Computed values

| formula | space group | method | remark | electron effective mass m* [m0] |
|---|---|---|---|---|
| Sr3Ga3Ge2SbO14 | P321 | PBEsol | - | 0.37 |
| K2NaH2F | Cm | r2SCAN+D3(BJ) | - | 0.62 |
| HfZr$_2$S$_2$Se$_4$ | P3m1 | rVV10 | - | 0.52 |
| ordered In$_{0.5}$Al$_{0.25}$Ga$_{0.25}$Se | P1 | LDA | doubtful: it relaxed to a cell whose proportions differ from the given one's by over 8% | 0.24 |